Computed values

1. polar o-phase (Pca21) HfO₂ (111) film with 6 layers of metal ions and vacuum on both sides, polar axis c, with 1 × (OH⁻ added on the positive face and H⁺ added on the negative face), doped with 2 Gd for Hf and 1 O vacancy per 45 Å² cell, dopants in the outermost cation layer at the polarization's positive face: r2SCAN+rVV10 (remark: not checked against measurements; includes a lasting rearrangement of the host) solution energy relative to bixbyite Gd₂O₃ and monoclinic HfO₂ -1.005 eV per Gd
2. substrate-free Hf₀.₅Zr₀.₅O₂ film 6 cation layers thick, cut parallel to the (111) plane of the monoclinic P21/c crystal, Hf and Zr in alternate planes, bare, doped with 2 Gd for Hf and 1 O vacancy per 49 Å² cell, dopants in the second cation layer: PBEsol on r2SCAN+rVV10 geometries (remark: not checked against measurements) solution energy relative to bixbyite Gd₂O₃ and monoclinic HfO₂ 0.048 eV per Gd, change in vacuum-level discontinuity on dopant incorporation (surface near the dopants minus remote surface) -0.72 eV